calcium nickel rhodium arsenide (Ca2NiRh4As3) (P-4m2)
functional: r2SCAN meta-GGA
principal component of the electric field gradient at the calcium site: -0.70 ×10²¹ V/m²
η of the EFG at Ca: 0.21
absolute value of the nuclear quadrupole coupling constant of calcium: 0.689 MHz
highest Ca NQR frequency: 0.147 MHz
principal component of the electric field gradient at the nickel site: 1.72 ×10²¹ V/m²
η of the EFG at Ni: 0.00

intermetallic MgRhZn6 (P6/mmm)
functional: r2SCAN meta-GGA
principal component of the electric field gradient at the zinc site: 6.05 ×10²¹ V/m²
η of the EFG at Zn: 0.27
absolute value of the nuclear quadrupole coupling constant of zinc: 17.9 MHz
highest Zn NQR frequency: 5.28 MHz

intermetallic MgTa4Ru5 (P4/mmm)
functional: r2SCAN meta-GGA
principal component of the electric field gradient at the magnesium site: -0.23 ×10²¹ V/m²
η of the EFG at Mg: 0.00
absolute value of the nuclear quadrupole coupling constant of magnesium: 1.10 MHz
highest Mg NQR frequency: 0.329 MHz

rubidium thallium bismuth fluoride (Rb2TlBiF6) (P21/c)
functional: r2SCAN meta-GGA
principal component of the electric field gradient at the rubidium site: -2.98 ×10²¹ V/m²
η of the EFG at Rb: 0.90
absolute value of the nuclear quadrupole coupling constant of rubidium: 9.63 MHz
highest Rb NQR frequency: 5.42 MHz
principal component of the electric field gradient at the thallium site: -3.94 ×10²¹ V/m²
η of the EFG at Tl: 0.45